Calculated properties

| compound | space group | case | theory | remark | result |
|---|---|---|---|---|---|
| near-interface V_O for SiO2 on the polar c-plane faces of 4H-SiC | - | 2.6 Å into the amorphous SiO2 from interface 1, the Si face, (0001), of 4H-SiC against SiO2 | HISS | one site in one model; a metastable level in HSE06; the carrier is trapped on other atoms nearby; the same calculation in HSE06 missed its lab check | (+2/+1) charge transition level above the VBM of 4H-SiC 1.38 eV; (+1/0) charge transition level above the VBM of 4H-SiC 0.56 eV |
| gas-phase protolysis TaH3Cp2 + HCOOH → TaH3(HCOO)Cp + CpH | - | - | transition-state theory with Eckart tunneling on PW6B95-D3(BJ)//ωB97X-D3(BJ) | the same calculation in ωB97M-V missed its lab check on rates; part of the path wasn't followed, so the barrier may be higher | log10 k_HPL at 100 °C (k in cm³/molecule/s) -35.7; log10 k_HPL at 200 °C (k in cm³/molecule/s) -31.1; log10 k_HPL at 300 °C (k in cm³/molecule/s) -28.1; log10 k_HPL at 400 °C (k in cm³/molecule/s) -25.9 |
| zinc-blende AlAs | F-43m | O on As's site next to a vacancy of Al, charge -2, atom: As with 3 Al at 2.40 to 2.41 Å, 2.2 Å from the defect | PBEsol ΔSCF on r2SCAN geometries | such values missed their lab check; one k-point can split like atoms by about 0.3 eV | As 3d core-electron binding energy shift (ΔCEBE) relative to the pristine lattice -1.36 eV |
| surface step CHCHC* → CHC* + CH* on molybdenum/silicon-terminated tetragonal MoSi2(110) | - | - | harmonic transition-state theory on RPBE//rev-vdW-DF2 | - | lg(k_fwd/s⁻¹) at 200 °C -7.1; lg(k_fwd/s⁻¹) at 300 °C -3.5; lg(k_fwd/s⁻¹) at 400 °C -0.9; log10(k_rev/s⁻¹) at 300 °C, per site at unit coverages -2.6 |
| α-Al2O3 | R-3c | Nb on Al's site, charge +1, spin 1/2, about C1 symmetry, nucleus: Al with 6 O at 1.84 to 1.99 Å, 3.54 Å from the atom with the most spin | DD-PBE0 on HSE06 geometries | the isotropic part lacks core polarization | ²⁷Al isotropic hyperfine coupling constant 18.1 MHz; axial part b of the aluminum-27 hyperfine interaction (A∥ = A_iso + 2b) 1.50 MHz |
| SiHI2* on acac-precovered CoSi(100) (mixed Co–Si termination, 2.6 acac ligands/nm²) | - | 1.56 nm² cell, acac: acetylacetonate | optB88-vdW//rev-vdW-DF2 | the same calculation in rev-vdW-DF2 missed its lab check on clean surfaces; the clean surface's cell may differ in width | shift in adsorption energy vs. the clean surface (positive if weaker) 0.96 eV |
| hafnium(III) nitride | Fm-3m, cubic | diffusion of interstitial He, under 1 bar of He, as if the solution stayed dilute and no compound formed | RPBE + harmonic transition-state theory on rescaled r2SCAN geometries and vibrations | not checked against measurements | log₁₀ of the permeability Φ (atoms m⁻¹ s⁻¹) at 100 °C -58.7; log₁₀ of the permeability Φ (atoms m⁻¹ s⁻¹) at 400 °C -25.4; log₁₀ of the permeability Φ (atoms m⁻¹ s⁻¹) at 800 °C -9.9 |
| a-In–Ga–Zn–O with cation ratio In:Ga:Zn = 1:3:6 | - | O atom (bonded to 2 Ga and 1 Zn; 2.73 Å from the defect) at an O vacancy (charge 0; the missing O was bonded to 2 Ga and 1 Zn; nearest metals Ga at 1.5 Å, Ga at 1.6 Å, Zn at 2.4 Å, Ga at 3.3 Å and Zn at 3.5 Å) | r²SCAN | such values missed their lab check; a learned potential made the glass | ¹⁷O quadrupolar coupling constant C_Q 4.73 MHz; electric field gradient asymmetry parameter 0.02 |
| NH-terminated TiN(111), with NH occupying all the next-layer N sites | - | band of the Mo-N stretch of N bonded to Mo and three Ti (mixed with the symmetric Ti-N stretch of N bonded to Mo and three Ti; one mode per cell) at the reacting site after the step N-H* + MoO2Cl2 → N-MoO2Cl* + HCl, 0.9 nm² cell | GGA-PBEsol | an idealized termination; the product may have lower forms | average bond length for the stretching mode 1.857 Å |
| cubic gallium monophosphide | - | interstitial H, net spin 1 μB at charge 0 and 0 μB at charge -1, in a metastable form at charge -1 | DD-r2SCAN | one charge is never the lowest (negative U); such values missed their lab check | vertical emission energy for radiative capture of an electron by the defect in charge state 0 0.43 eV; vertical excitation energy from the defect level to the CBM, initial charge state -1 0.95 eV; vertical transition energy for radiative hole capture, initial charge state -1 1.41 eV; vertical optical transition energy for hole ionization at q = 0 1.92 eV |
| zinc-blende InP | F-43m | P on In's site next to Se on P's site, charge +1, C3v symmetry, local vibrational mode: the 3rd highest of 5, mostly of atoms other than the defect's P, 2-fold degenerate, in a phonon gap | PBEsol at r2SCAN's lattice | its lab check passed, but had no case like this | harmonic vibrational frequency (64-site supercell, single k-point) 273 cm⁻¹ |
| non-crystalline HfO2 carrying 6.7 fluorine atoms per nm² of surface | - | O atom (bonded to H and C; donating an H bond to F) of intact adsorbed HCOOH, coverage 0.84 per nm² | HSE06 ΔSCF on r2SCAN+rVV10 geometries | its lab check passed, but had no case like this; one small patch, and a learned potential made the glass; the surface is metastable, as it has a lower form; at best metastable, as a reacted form is lower; a bond of the surface opens; less sure, as electrons probably drifted into a level that the hole pulls down | O 1s BE (vs. E_vac of the adsorbate-free surface, one-point calibration to experiment) 539.99 eV; EB(O 1s) − EB(substrate O 1s) 4.36 eV |